{"formula": "Ta3AlC2 MAX phase", "case": "free holes", "xc": "HSE06 + SOC", "maximum S²σ/τ at 300 K [×10¹⁰ W/(m K² s)]": 12, "maximum S²σ/τ at 600 K [×10¹⁰ W/(m K² s)]": 32, "maximum S²σ/τ at 900 K [×10¹⁰ W/(m K² s)]": 41}